Calculated properties

The recoil ejection of Br from the surface of surface obtained by adding 11.2 Br atoms per nm² to bare Cu(110) (outermost surface Br, 2-fold coordinated to Cu, one run after a 4.446 eV kick straight out along the normal, lateral cell area 0.72 nm², 0 K) was studied in r2SCAN molecular dynamics, where its maximum force opposing ejection of the Br atom equals 1.96 eV/Å, its upward displacement of the Br atom at maximum force equals 0.97 Å, its off-normal flight angle at the point of Br escape equals 27 °, its E_kin,∥(Br) on clearing the surface equals 0.11 eV, its slab kinetic energy at the moment of Br escape equals 0.51 eV and its maximum atomic displacement in the slab as the Br atom clears the surface equals 0.75 Å.